| compound | space group | case | functional | remark | result |
|---|---|---|---|---|---|
| In3Al2PSb4 | #8 | - | MACE-MPA-0 (machine-learned potential) | - | volume per atom 30.9 Å³ per atom |
| (100) In2Ga3P5 surface | #119 | 7.9-Å-thick slab | r2SCAN | - | conduction band minimum below the vacuum level 4.00 eV |
| ZnGeO3 | Pnma | Pt substituting for Ge, 1 in 8 | DD-r²SCANH | - | theoretical largest energy gap near the Fermi level 4.490 eV; theoretical energy separation between the highest filled and lowest empty states 4.490 eV |
| YSc2Cu | - | slab cut parallel to the (110) plane, ≈8-Å-thick layer with the outermost Sc substituted by Hf, indices in the ordered crystal's lattice basis | HSE06 | - | total magnetic moment per atom 0.25 Bohr magnetons per atom |
| tetragonal zircon BiVO4 | I41/amd | H substituting for O, 1 in 24 | r²SCAN+rVV10 | doubtful | theoretical largest energy gap near the Fermi level 1.826 eV |
| CaMgY2O8 | Cm | - | MACE-MPA-0 (machine-learned potential) | - | volume per atom 13.6 Å³ per atom |
| (110) PtAuAg2 surface | #25 | 4.6-Å-thick slab | MACE-MPA-0 (machine-learned potential) | - | surface energy 0.88 J/m2 |
| chalcopyrite-type zinc tin antimonide | - | hafnium atom occupying a zinc lattice site, 1 in every 8 substituted | PBEsol | - | ΔE_sub 1.44 eV |
| paramontroseite VO2 | Pnma | Hf substituting for V, 1 in 8 | PBEsol | - | density of electronic states g(E) within roughly 0.4 eV on either side of the Fermi level 0.515 states/eV per atom; spin polarisation near the Fermi level 91.56 %; total magnetic moment per cell 7 Bohr magnetons; maximum spin magnetic moment on a single atom 0.896 Bohr magnetons |
| HfSc2Ru4In | #12 | - | HSE06 | - | volume per atom 16.3 Å³ per atom |
| SnZnGe2O6 | #15 | - | HSE06 | - | theoretical bandgap energy 3.26 eV |
| 6R-tantalum diselenide | - | chromium atom occupying a tantalum lattice site (site 1 of 2), 1 in every 8 substituted | rVV10 | doubtful: the cells may differ in a second way, such as a distortion that only some of them made, so their differences needn't come from the stated change | density of electronic states g(E) within roughly 0.4 eV on either side of the Fermi level 0.496 states/eV per atom |